Calculations on intermetallic Sc4PtAu3 (space group Pmmm) with r2SCAN yield a bulk modulus B of 124 GPa. Calculations on PdSnSe3 (palladium tin selenide) (space group C2/m) with r²SCAN+rVV10 yield a bulk modulus B of 27 GPa. Calculations on intermetallic Sc3RhAl2 (space group P4/mmm) with r2SCAN yield a bulk modulus B of 98 GPa. Calculations on Sc2HfZrP4 (scandium hafnium zirconium phosphide) (space group P2/m) with r2SCAN yield a bulk modulus B of 123 GPa. Calculations on intermetallic Ti2VMo6 (space group C2/m) with r2SCAN yield a bulk modulus B of 219 GPa. Calculations on intermetallic RhPd2Zn3Ga3 (space group P-62m) with r2SCAN yield a bulk modulus B of 123 GPa. Calculations on rhombohedral Dy2Zn17 with r2SCAN yield a bulk modulus B of 97 GPa. With r2SCAN, we obtain for intermetallic Ru3PtAl4 (space group R-3m) a bulk modulus B of 222 GPa. Calculations on intermetallic La3Ru4Sn13 (space group Pm-3n) with r2SCAN yield a bulk modulus B of 92 GPa. With r2SCAN, we obtain for CoNi2Pt6 (space group Fmmm) a bulk modulus B of 243 GPa. With r2SCAN, we obtain for intermetallic Zn2InGa5 (space group Immm) a bulk modulus B of 56 GPa. With r2SCAN, we obtain for intermetallic CaSc2Ru (space group P4/mmm) a bulk modulus B of 58 GPa. Calculations on dirhodium trioxide (space group R-3c) with r2SCAN yield a bulk modulus B of 251 GPa. With r²SCAN+rVV10, we obtain for As2La4PSe (space group P2/m) a bulk modulus B of 75 GPa. Calculations on C16H12MnN8 (space group C2/c) with r²SCAN+rVV10 yield a bulk modulus B of 13 GPa. With r2SCAN, we obtain for MgVPd6 (space group P4/mmm) a bulk modulus B of 161 GPa.